Q: What does r2SCAN+rVV10 give for ordered BaTe0.5Se0.375S0.125 [R-3m, rhombohedral]?
A: The rms vibrational amplitude of sulfur in the c direction at 298 K is 0.116 Å and the rms vibrational amplitude of sulfur in a direction perpendicular to c at 298 K is 0.116 Å.

Task: estimate the r2SCAN result for In3Cu3O8 [P2_1/c, monoclinic].
Answer: root mean square displacement (RMSD) of O along the crystallographic a axis at 298 K 0.074 Å, root-mean-square displacement of oxygen atoms along b at 298 K 0.079 Å and rms vibrational amplitude of oxygen in the c direction at 298 K 0.079 Å